Calculated properties

O vacancy with added H near the amorphous Al2O3/amorphous SiO2 interface, 2.6 Å into the amorphous Al2O3 from interface 1 | HISS (remark: one site in one model; the passivant doesn't stay bonded at the defect; includes a wider rearrangement of the stack; its depth differs with its charge; the same calculation in HSE06 missed its lab check) | trap energy E_T − E_V for the +3/+1 transition, with respect to the a-Al2O3 valence band: 3.35 eV